Computed values

## ordered Ge2.5Si4.5C (Pmm2, #25), neutral germanium monovacancy (V_Ge) (next to 2 C and 2 Si), vs. pure elements, 32 atoms/cell
r2SCAN+SOC results
remark: doubtful: it includes the strain energy of another functional's geometry
E_form: 2.7 eV

## ordered In0.8Ga0.2As (I-4, #82), neutral arsenic monovacancy (V_As) (next to 4 In), vs. pure elements, 40 atoms/cell
vdW-DF-cx results
remark: doubtful: it includes the strain energy of another functional's geometry
E_form: 2.3 eV

## AlNbO4 (P21212), neutral O vacancy (next to 1 Al and 2 Nb), 24-atom cell, from the pure elements
SevenNet-0+D3(BJ) (machine-learned potential) results
E_form: 5.1 eV

## Ra2MgSb2 (Ibam), neutral Sb vacancy, 30-atom cell, from the pure elements
PBEsol results
E_form: 3.0 eV

## Mg4N8Ta3Ti (R-3m, #166), neutral magnesium monovacancy (V_Mg) (site 2 of 2), vs. pure elements, 32 atoms/cell
AM05 results
remark: doubtful: it includes the strain energy of another functional's geometry
E_form: 2.3 eV

## PtSc6Se2 (P-62m, #189), neutral scandium monovacancy (V_Sc) (11-fold site), vs. pure elements, 27 atoms/cell
PBEsol results
E_form: 1.3 eV

## IrRhY2 (P4/mmm, #123), neutral yttrium-on-iridium antisite defect (Y_Ir), vs. pure elements, 32 atoms/cell
optB88-vdW results
remark: doubtful: it includes the strain energy of another functional's geometry
E_form: 2.9 eV

## ordered GeSb2S0.5Te3.5 (Cm, #8), neutral tellurium monovacancy (V_Te) (site 2 of 7), vs. pure elements, 42 atoms/cell
HSE06 results
remark: doubtful: it includes the strain energy of another functional's geometry
E_form: 1.4 eV

## AgF6Fr2K (Fm-3m, #225), neutral fluorine monovacancy (V_F), vs. pure elements, 30 atoms/cell
PET-MAD-S 1.6 (machine-learned potential) results
E_form: 2.0 eV

## CSb2Sc2Y2 (I4/mmm, #139), neutral antimony-on-yttrium antisite defect (Sb_Y), vs. pure elements, 35 atoms/cell
r2SCAN+SOC results
remark: doubtful: it includes the strain energy of another functional's geometry
E_form: 3.4 eV

## GaHf2Mn3 (R-3m, #166), neutral gallium-on-hafnium antisite defect (Ga_Hf), vs. pure elements, 24 atoms/cell
r2SCAN results
E_form: 0.9 eV

## ScNi6P4 (P-6m2), neutral Ni vacancy (4-fold site), 33-atom cell, from the pure elements
MACE-MPA-0 (machine-learned potential) results
E_form: 1.0 eV

## Ca2Cu3AlGe4 (P-4m2), neutral Ge-on-Cu antisite (8-fold site), 30-atom cell, from the pure elements
HSE06 results
remark: doubtful: it includes the strain energy of another functional's geometry
E_form: 1.1 eV

## Cr4ScTa (F-43m, #216), neutral chromium monovacancy (V_Cr), vs. pure elements, 24 atoms/cell
LDA results
remark: doubtful: it includes the strain energy of another functional's geometry
E_form: 3.9 eV

## CrN4NbTi2 (R3m, #160), neutral nitrogen monovacancy (V_N) (next to 6 Ti), vs. pure elements, 32 atoms/cell
r2SCAN+rVV10 results
remark: doubtful: it includes the strain energy of another functional's geometry
E_form: 3.1 eV

## Sr5Ca3Si4 (Pm), neutral Sr vacancy (site 1 of 5), 24-atom cell, from the pure elements
rev-vdW-DF2 results
remark: doubtful: it includes the strain energy of another functional's geometry
E_form: 2.9 eV